DFT results

a-InGaZnO4 obtained at a quenching rate of 270 K ps⁻¹, O atom (bonded to 1 Ga and 2 Zn; 3.08 Å from the defect) at an O vacancy holding one H (charge +1; as H on metal; the missing O was bonded to 2 In and 2 Ga; nearest metals Ga at 1.9 Å, In at 2.2 Å, Ga at 2.6 Å, In at 2.8 Å and In at 3.5 Å); HSE06 on r²SCAN geometries (remark: such values missed their lab check; a learned potential made the glass; the sign means little, as η is near 1); C_Q (e²qQ/h) of ¹⁷O: -4.01 MHz